[GGA-PBEsol] SrAuAs (strontium gold arsenide) (P6̄m2), Zn(Au) defect (site 2 of 2), 1 in 12: substitution energy = 0.73 eV
[r²SCAN] CaLa₂Pd intermetallic (Pnma), (110) slab, 9.0 Å film: mean distance to the nearest neighbour = 2.860 Å, distance between the film's outermost nuclei = 8.344 Å, shortest distance between two atoms = 2.690 Å
[r²SCAN+rVV10] Ta2WMoSe8 (P1), neutral Ta vacancy (site 1 of 2), 24-atom cell, from the pure elements: formation energy = 4.89 eV
[HSE06] MgY₃O (magnesium yttrium oxide) (C2/m), C(O) defect, 1 in 7: density of states within about 0.4 eV of the Fermi level = 0.453 states/eV per atom
[HSE06] Zr₃Fe intermetallic (P4/mmm), (110) slab, 4.5 Å film: density of states within about 0.2 eV of the Fermi level = 0.623 states/eV per atom
[mBJ] CuAgB₂S₄ (I4̄): hole mass (harmonic mean over directions) = 1.358 m_e
[r²SCAN+D3(BJ)-ATM] Ti₃SiN₂ (P6₃/mmc), Sn(Si) defect, 1 in 8: substitution energy = 0.93 eV
[GGA-PBEsol] Ga₂Al intermetallic (P4/mmm), (001) slab, 12.2 Å film: surface energy = 0.55 J/m²